1. Nb₆CS₇ (P1, no. 1), short dopant–dopant distance: DFT-r2SCAN shortest C–C distance 3.175 Å
2. La₄Ni₃CO₇ (Cmme, no. 67), short dopant–dopant distance: DFT-r2SCAN shortest C–C distance 2.795 Å
3. Hf2Zr4Nb2CN7 (C2/m), middle pair: DFT-r2SCAN shortest C–C distance 4.514 Å
4. Hf₁₅B₃C₂N₁₀ (C2/m, no. 12), short dopant–dopant distance: DFT-r2SCAN shortest C–C distance 3.243 Å